Calculated properties

Calculations on the lutetium scandium indium oxide Lu3Sc3In2O (#42) with r²SCAN yield a mean distance from Lu to its nearest neighbour of 2.347 Å.